Within DFT-PBEsol, ordered W1.5Mo0.5Ru [No. 65] is found to have a formation energy from the elements of 0.18 eV per atom. Within DFT-HSE06, ordered K0.5Na0.5LiSe [No. 99] is found to have a threshold energy for strong absorption (10 per micrometer) of 4.240 eV, a reflectance at 589 nm of 12.28 %, a RI at 589 nm of 2.079, an extinction coefficient k at 589 nm of 0.000, a RI at 193 nm of 2.155 and an extinction coefficient k at 193 nm of 1.228. InAl5P3Bi3 [No. 156] was studied in DFT-PBEsol, where its C44 equals 18.06 GPa, its polycrystalline Poisson's ratio ν (Hill average) equals 0.318, its longitudinal sound speed in the polycrystalline material equals 4.030 km/s, its polycrystalline shear wave velocity equals 2.082 km/s and its Debye temperature derived from elastic moduli equals 233.1 K. Within DFT-HSE06, RhAuCuZn [No. 47] (remark: doubtful: it includes the strain energy of another functional's geometry) is found to have a formation energy from the elements of -0.24 eV per atom.